According to PBEsol, the (001) surface of Pt4Ir (I4/m) (7.9 Å thick film) (remark: doubtful: it includes the strain energy of another functional's geometry) has a surface formation energy of 2.40 J/m^2.